{"compound": "CeRuPO", "space_group": "P4/nmm", "system": "N substituting for O, 25% N", "method": "DFT (PBEsol)", "lattice parameter along the a axis [angstrom]": 3.976, "c-axis length [angstrom]": 7.859, "⟨d⟩ from the doped site to its 4 NNs [angstrom]": 2.277, "volume change per atom [%]": 0.202}
{"compound": "C1 Si7", "space_group": "R3", "system": "Al dopant on a C site (Al_C), 1-in-4 replacement", "method": "DFT (r2SCAN)", "lattice parameter along the a axis [angstrom]": 8.972, "c-axis length [angstrom]": 5.659, "⟨d⟩ from the doped site to its 4 NNs [angstrom]": 2.448, "volume change per atom [%]": 3.600}
{"compound": "As1 In2 P1", "space_group": "P3m1", "system": "Ge dopant on an In site (Ge_In) (next to 1 As and 3 P), 5.56% Ge-doped", "method": "DFT (PBEsol)", "lattice parameter along the a axis [angstrom]": 4.227, "c-axis length [angstrom]": 6.892, "⟨d⟩ from the doped site to its 4 NNs [angstrom]": 2.460, "volume change per atom [%]": -0.322}
{"compound": "Ge1 Si2 Sn3", "space_group": "P3m1", "method": "DFT (PBE)", "lattice parameter along the a axis [angstrom]": 4.327, "c-axis length [angstrom]": 10.59}